Computed values

Zr<sub>6</sub>C<sub>4</sub>As (Cmcm) was studied in DFT-r2SCAN, where its mean net atomic charge of Zr from Bader analysis equals 1.71 e, its mean net atomic charge of C from Bader analysis equals -2.12 e and its mean net atomic charge of As from Bader analysis equals -1.75 e.

Within DFT-r2SCAN, TaFe<sub>4</sub>Ga (F-43m) is found to have a mean net atomic charge of Ta from Bader analysis of 0.98 e, a mean net atomic charge of Fe from Bader analysis of -0.26 e and a mean net atomic charge of Ga from Bader analysis of 0.05 e.

PSe (C2/m) was studied in r2SCAN+rVV10, where its mean net atomic charge of P from Bader analysis equals 0.28 e and its mean net atomic charge of Se from Bader analysis equals -0.28 e.

Within r2SCAN+rVV10, C<sub>11</sub>H<sub>13</sub>NO (P2<sub>1</sub>) is found to have a mean net atomic charge of C from Bader analysis of 0.17 e, a mean net atomic charge of H from Bader analysis of 0.05 e, a mean net atomic charge of O from Bader analysis of -1.26 e and a mean net atomic charge of N from Bader analysis of -1.25 e.

Ba<sub>4</sub>Cd<sub>3</sub>Tl (I4/mmm) was studied in DFT-r2SCAN, where its mean net atomic charge of Ba from Bader analysis equals 1.09 e, its mean net atomic charge of Cd from Bader analysis equals -1.02 e and its mean net atomic charge of Tl from Bader analysis equals -1.30 e.

Within DFT-r2SCAN, BaAu<sub>5</sub>Ge<sub>2</sub> (Immm) is found to have a mean net atomic charge of Ba from Bader analysis of 1.39 e, a mean net atomic charge of Au from Bader analysis of -0.42 e and a mean net atomic charge of Ge from Bader analysis of 0.35 e.

Within DFT-r2SCAN, Hf2Rh5Ge (Pbam) is found to have a mean net atomic charge of Hf from Bader analysis of 1.78 e, a mean net atomic charge of Rh from Bader analysis of -0.75 e and a mean net atomic charge of Ge from Bader analysis of 0.16 e.

Within DFT-r2SCAN, CaTi(PO<sub>4</sub>)<sub>2</sub> (C2/c) is found to have a mean net atomic charge of Ca from Bader analysis of 1.70 e, a mean net atomic charge of Ti from Bader analysis of 2.45 e, a mean net atomic charge of P from Bader analysis of 3.89 e and a mean net atomic charge of O from Bader analysis of -1.49 e.

NaCd<sub>4</sub>P<sub>3</sub> (R-3m) was studied in DFT-r2SCAN, where its mean net atomic charge of Na from Bader analysis equals 0.86 e, its mean net atomic charge of Cd from Bader analysis equals 0.59 e and its mean net atomic charge of P from Bader analysis equals -1.07 e.

ordered Na<sub>0.75</sub>Li<sub>0.25</sub>At (Cmmm) was studied in r2SCAN+rVV10, where its mean net atomic charge of Na from Bader analysis equals 0.86 e, its mean net atomic charge of Li from Bader analysis equals 0.91 e and its mean net atomic charge of At from Bader analysis equals -0.87 e.

Ta<sub>2</sub>IrPd (P4/mmm) was studied in DFT-r2SCAN, where its mean net atomic charge of Ta from Bader analysis equals 1.10 e, its mean net atomic charge of Ir from Bader analysis equals -1.27 e and its mean net atomic charge of Pd from Bader analysis equals -0.93 e.

Ta<sub>2</sub>Mo<sub>3</sub> (R-3m) was studied in DFT-r2SCAN, where its mean net atomic charge of Ta from Bader analysis equals 0.55 e and its mean net atomic charge of Mo from Bader analysis equals -0.37 e.